First-principles data

| crystal | symmetry | functional | remark | formation energy [eV/atom] |
|---|---|---|---|---|
| PdLi₂O₃ | C2/m | r2SCAN meta-GGA | - | -1.45 |
| AgHg2InSe4 | I-42m | DFT-LDA | doubtful: it includes the strain energy of another functional's geometry | -0.27 |
| Mo6B3C | Amm2 | MS-B86bl | - | -0.17 |
| NiPdAu2In8 | I4/mmm | r2SCAN meta-GGA | - | -0.33 |
| Ti₂Ge | I4/mmm | MACE-MPA-0 (machine-learned potential) | - | -0.62 |
| Ga₃PdBa | I4mm | r2SCAN meta-GGA | - | -0.60 |
| NaCs₃Fr₂H₆ | Cm | r²SCAN+SOC | - | -0.19 |
| Sn₂GeSi₅ | Cmm2 | PET-OMAD-S (machine-learned potential) | - | 0.10 |